Task: estimate the r²SCAN result for an In atom (bonded to 6 O; 2.48 Å from the defect) at interstitial H (charge +1; as a hydroxyl; nearest metals Zn at 2.4 Å, In at 2.5 Å, Zn at 2.6 Å, Ga at 3.3 Å and Ga at 3.7 Å) in amorphous InGaZnO4 of low density (4.75 g/cm³) (remark: not checked against measurements; a learned potential made the glass; without the cell's charged background, about 0.2 eV higher per unit of positive charge; with the core hole its sign may differ).
Answer: initial-state In 1s binding-energy shift (relative to its element's mean in the defect-free film) -0.11 eV and initial-state In 1s binding-energy shift (relative to the same atom without the defect) 0.41 eV